Computed values

- Ca₂Ge (001) [Pnma] covered by Te₂O₅ (100) [P2₁]: r2SCAN+rVV10 interface separation energy 3.29 J m-2, shortest distance across the interface 1.91 angstrom, interface dipole 3.81 eV
- Pb (100) [Fm-3m]/HfO₂ (100) [Pca2₁]: r2SCAN+rVV10 with HSE06 band edges (remark: this method failed a lab check: a barrier's change between two metals on one substrate) n-type barrier height 1.73 eV, p-type barrier height 4.31 eV
- Al (100) [Fm-3m] covered by RuAl (100) [Pm-3m], coincidence cell 2: r2SCAN+rVV10 interface separation energy 4.93 J m-2, shortest distance across the interface 2.39 angstrom, interfacial contact potential 0.181 eV
- CaGe₂O₅ (100) [P-1] covered by Mo₃Ga (100) [Pm-3n]: r2SCAN+rVV10 shortest distance across the interface 2.04 angstrom, interface dipole -2.35 eV
- YH₂ (111) [Fm-3m]/PtS₂ (0001) [P-3m1]: r2SCAN+rVV10 with HSE06 band edges (remark: this method failed a lab check: a barrier's change between two metals on one substrate) n-type barrier height 0.541 eV, p-type barrier height 0.659 eV
- PbTi₃O₇ (001) [P2₁/m] covered by Cd (0001) [P6₃/mmc]: r2SCAN+rVV10 (remark: this method failed a lab check: work of separation) interface separation energy 0.568 J m-2
- Fd-3m LaMg2(111) on C2/m MgV2O6(201): r2SCAN+rVV10 shortest distance across the interface 1.97 angstrom, interface dipole -2.86 eV
- SnS₂ (0001) [P-3m1] covered by GaN (110) [F-43m], coincidence cell 2: r2SCAN+rVV10 interface separation energy 0.421 J m-2, shortest distance across the interface 2.69 angstrom, interface dipole 0.396 eV
- CuGaS₂ (110) [I-42d] covered by LiPd (10-11) [P-6m2]: r2SCAN+rVV10 shortest distance across the interface 2.29 angstrom, interface dipole -0.797 eV
- ZnAl₂Se₄ (100) [I-4] covered by Ag₂F (10-10) [P-3m1]: r2SCAN+rVV10 (remark: this method failed a lab check: work of separation) interface separation energy 0.445 J m-2
- Si (100) [Fd-3m] covered by KLuS₂ (10-14) [R-3m], coincidence cell 3: r2SCAN+rVV10 shortest distance across the interface 2.24 angstrom, interface dipole -1.35 eV
- TiAl3-type Pd3In (space group I4/mmm): r2SCAN meta-GGA shear modulus μ 48 GPa, Young's modulus 131 GPa